{"compound": "Pb2SnC2", "space_group": "No. 44", "method": "MS-PBEl", "average DOS within approximately ±0.2 eV of the Fermi level [states/eV per atom]": 0.368}
{"compound": "uranium boron carbide", "space_group": "No. 63", "system": "under biaxial strain of +0.8% in the (001) plane", "method": "PBEsol", "average DOS within approximately ±0.2 eV of the Fermi level [states/eV per atom]": 1.155, "strain-induced change in total energy [meV/atom]": 2.292, "average of the two in-plane principal stresses (tension taken as positive) [GPa]": 3.704}
{"compound": "V6SnGe", "space_group": "Pm-3", "method": "HSE06", "bulk modulus [GPa]": 196}
{"compound": "SrTa4O11", "space_group": "P6322", "method": "BEEF-vdW", "calculated energy gap [eV]": 3.7}
{"compound": "Rh3Al4", "space_group": "R-3m", "method": "HSE06", "average DOS within approximately ±0.2 eV of the Fermi level [states/eV per atom]": 0.388}
{"compound": "Cs3KRb2O6", "space_group": "No. 44", "system": "under biaxial strain of +2.4% in the (001) plane, other dimensions fixed", "method": "PBEsol", "m_e* [m_e]": 0.62}
{"compound": "CrCdO6I", "space_group": "No. 163", "system": "ferromagnetically ordered", "method": "r2SCAN", "V/N [Å3/atom]": 12}
{"compound": "SrAuSi2", "space_group": "No. 63", "method": "r2SCAN", "E_f [eV per atom]": -0.5}
{"compound": "NbPt4Se8Te2", "space_group": "No. 156", "method": "HSE06+D3(BJ)", "remark": "doubtful: it relaxed to a cell whose proportions differ from the given one's by over 8%", "V/N [Å3/atom]": 20}
{"compound": "NbVF6", "space_group": "No. 139", "system": "under biaxial strain of -1% in the (110) plane", "method": "PBEsol", "a [angstrom]": 5.623, "unit-cell parameter c [angstrom]": 7.849, "density [g/cm³]": 3.451, "mean NN distance [angstrom]": 1.973, "shortest Nb–X distance (X in the first shell) [angstrom]": 1.964, "maximum distance from Nb to its first-shell neighbors [angstrom]": 2.002}
{"compound": "Rh2RuAl4", "space_group": "No. 160", "system": "under biaxial strain of +1% in the (0001) plane", "method": "HSE06", "remark": "doubtful: the average over energy may be far from the value at the Fermi level itself, and can even change the other way", "average DOS within approximately ±0.2 eV of the Fermi level [states/eV per atom]": 0.525}
{"compound": "HfZr5N5", "space_group": "C2/m", "method": "PBEsol", "average DOS within approximately ±0.4 eV of the Fermi level [states/eV per atom]": 0.372}
{"compound": "Nb5B6", "space_group": "No. 65", "system": "under biaxial strain of -2.4% in the (100) plane", "method": "PBEsol", "V/N [Å3/atom]": 10}
{"compound": "Si2HCl5", "space_group": "No. 14", "system": "pressurized to 1.5 GPa", "method": "TASK", "remark": "doubtful", "m_e* [m_e]": 2.26}
{"compound": "rubidium tetrafluoroaurate(III)", "space_group": "No. 123", "system": "pressurized to 2.5 GPa", "method": "r2SCAN", "a [angstrom]": 4.202, "unit-cell parameter c [angstrom]": 6.250, "density [g/cm³]": 5.394, "mean NN distance [angstrom]": 2.218, "maximum distance from Au to its first-shell neighbors [angstrom]": 2.101, "relative volume change [%]": -4.470, "observed": "RbAuF4 (KBrF4 type, I4/mcm) at ambient pressure: density = 5.25 g/cm³ (powder, X-ray density)"}
{"compound": "Ru6AgCu", "space_group": "C2/m", "method": "SevenNet-0 (machine-learned potential)", "remark": "doubtful: it relaxed to a cell whose proportions differ from the given one's by over 8%", "V/N [Å3/atom]": 15}
{"compound": "Y2AuPd3", "space_group": "No. 99", "method": "r2SCAN", "bulk modulus [GPa]": 108}
{"compound": "Co4CuIn", "space_group": "No. 216", "method": "MACE-MPA-0 (machine-learned potential)", "lowest optical phonon frequency at Γ (imaginary shown as negative) [cm-1]": 88.74}
{"compound": "Al2Mo5", "space_group": "No. 12", "method": "PBEsol", "E_f [eV per atom]": -0.1}
{"compound": "InGa7Te3Se5", "space_group": "No. 156", "method": "evGW0@r²SCAN", "calculated minimum vertical band gap [eV]": 1.452}
{"compound": "LiTiPb2O6", "space_group": "R3", "system": "-3% uniaxial strain along [1-100]", "method": "BLYP", "average DOS within approximately ±0.2 eV of the Fermi level [states/eV per atom]": 0.295}
{"compound": "Zr3FeCu", "space_group": "Fmmm", "method": "EAM (force field)", "remark": "without LO-TO splitting", "highest phonon wavenumber at q = 0 (without LO–TO splitting) [cm-1]": 309}
{"compound": "Sr2SnI6", "space_group": "No. 166", "method": "PET-OMAD-S+D3(BJ) (machine-learned potential)", "remark": "without LO-TO splitting", "highest phonon wavenumber at q = 0 (without LO–TO splitting) [cm-1]": 168}
{"compound": "ordered Si0.75Ge0.25C", "space_group": "No. 38", "system": "pressurized to 3 GPa", "method": "r2SCAN", "V/N [Å3/atom]": 11}